Simulation summary

ordered W₀.₅Mo₀.₅S₁.₅Te₀.₅ (P3m1) by PBE+D3(BJ) → computed HOMO-LUMO energy gap ΔE_HL 0.175 eV
ordered MoAs₀.₅P₀.₅(100) surface (Pmn2₁), 8.3 Å thick film by LDA (remark: doubtful: it includes the strain energy of another functional's geometry) → specific surface energy 2.20 J/m²